monoclinic HfO2 (P21/c), N on O's site next to Ta on Hf's site, on the O site with 3 Hf neighbours at a mean 2.08 Å, net spin 1 μB at charge +3 and 0 μB at charge +2, in a metastable form at charge +3 | HISS (remark: one charge is never the lowest (negative U); the pair isn't bound at some charges; such values missed their lab check) | classical (Franck-Condon) emission energy for radiative electron capture at charge +3 3.27 eV | vertical photoionisation energy for electron release from charge state +2 6.17 eV